Simulation summary

We ran r2SCAN+rVV10 on Ag at the Mo(110)/bilayer graphene coincidence interface (preferred site, 1 solute/1.12 nm², 16:22 surface cells, twisted by 6.2°, graphene strained by -0.1% and -2.6% in plane) (remark: an idealized interface, with no sites tried inside the graphene) and found that its minimum Ag-Mo distance from the solute is 2.76 Å, its minimum Ag-C distance from the solute is 3.07 Å, its Bader charge of solute Ag is -0.44 e, its Hirshfeld-projected local moment on the Ag impurity atom is 0.00 μ_B and its Voronoi volume VV of solute Ag is 17.6 Å3.